Calculated properties

1. bixbyite In2O3, Zn_In center, charge 0, spin 1/2, on the In site with 6 O at a mean 2.19 Å, about C2 symmetry, nucleus: In with 6 O at 2.12 to 2.24 Å, 4.93 Å from the atom with the most spin, mean of 2 alike: r²SCAN on HSE06 geometries (remark: a lower, rearranged state exists; the isotropic part lacks core polarization) Fermi contact hyperfine parameter a of ¹¹⁵In -16.9 MHz, anisotropic ¹¹⁵In hyperfine interaction constant b (A∥ = a + 2b) 0.62 MHz